Computed values

formula & system & theory & φ (coverage 3.0 nm⁻²) [eV] & mean Bader charge per adsorbate at 3.0 per nm² [e] \\
\hline
an adlayer of dmpd on Ru(10-15) & 1.35 nm² cell, dmpd: 2,4-dimethylpentadienyl & rev-vdW-DF2 & 3.53 & -0.47 \\